Calculated properties

## Sr$_4$AgSn$_3$ (space group Pmm2)
r²SCAN results
shear modulus: 18.3 GPa
Young's modulus: 46.4 GPa
Poisson ratio: 0.27
density: 4.89 g/cm³
hydrostatic bulk modulus: 32.9 GPa
universal anisotropy index: 0.33

## CaZr$_4$(PO$_4$)$_6$ (space group R$\bar{3}$)
r²SCAN results
shear modulus: 44.8 GPa
Young's modulus: 116 GPa
Poisson ratio: 0.29
density: 3.16 g/cm³
hydrostatic bulk modulus: 93.0 GPa
universal anisotropy index: 0.58

## ordered Mg$_{0.5}$Zn$_{0.5}$Rh (space group P4/mmm)
r²SCAN results
shear modulus: 74.1 GPa
Young's modulus: 193 GPa
Poisson ratio: 0.30
density: 8.82 g/cm³
hydrostatic bulk modulus: 159 GPa
universal anisotropy index: 0.46

## ordered Hf$_{0.5}$Zr$_{0.5}$As (space group P$\bar{6}$m2)
r²SCAN results
shear modulus: 71.7 GPa
Young's modulus: 182 GPa
Poisson ratio: 0.27
density: 8.65 g/cm³
hydrostatic bulk modulus: 130 GPa
universal anisotropy index: 0.94

## Sc$_4$Ni$_2$Al (space group P6$_3$/mmc)
r²SCAN results
shear modulus: 36.2 GPa
Young's modulus: 95.5 GPa
Poisson ratio: 0.32
density: 4.22 g/cm³
hydrostatic bulk modulus: 88.4 GPa
universal anisotropy index: 0.03

## Rb$_2$BaO$_2$ (space group P2$_1$/c)
r2SCAN+rVV10 results
shear modulus: 9.9 GPa
Young's modulus: 26.3 GPa
Poisson ratio: 0.33
density: 4.51 g/cm³
hydrostatic bulk modulus: 25.0 GPa
universal anisotropy index: 0.62

## Ca$_2$NiTe$_4$O$_{10}$Cl$_2$ (space group P$\bar{1}$)
r2SCAN+U results
shear modulus: 24.3 GPa
Young's modulus: 62.7 GPa
Poisson ratio: 0.29
density: 4.63 g/cm³
hydrostatic bulk modulus: 47.4 GPa
universal anisotropy index: 1.2

## Ba$_2$Pd$_4$InSn (space group P$\bar{3}$m1)
r²SCAN results
shear modulus: 23.5 GPa
Young's modulus: 61.7 GPa
Poisson ratio: 0.32
density: 7.45 g/cm³
hydrostatic bulk modulus: 53.3 GPa
universal anisotropy index: 1.4

## α-CdUO$_4$
r²SCAN results
shear modulus: 49.9 GPa
Young's modulus: 136 GPa
Poisson ratio: 0.37
density: 9.12 g/cm³
hydrostatic bulk modulus: 169 GPa
universal anisotropy index: 1.2

## SrZn2As2 (space group P-3m1)
r²SCAN results
shear modulus: 38.2 GPa
Young's modulus: 95.0 GPa
Poisson ratio: 0.24
density: 5.47 g/cm³
hydrostatic bulk modulus: 61.5 GPa
universal anisotropy index: 0.41

## ZrPdCuSi$_2$ (space group I$\bar{4}$m2)
r²SCAN results
shear modulus: 78.6 GPa
Young's modulus: 204 GPa
Poisson ratio: 0.30
density: 7.02 g/cm³
hydrostatic bulk modulus: 165 GPa
universal anisotropy index: 0.20

## ZrNbIr$_6$ (space group P4/mmm)
r²SCAN results
shear modulus: 193 GPa
Young's modulus: 481 GPa
Poisson ratio: 0.24
density: 18.3 g/cm³
hydrostatic bulk modulus: 312 GPa
universal anisotropy index: 0.34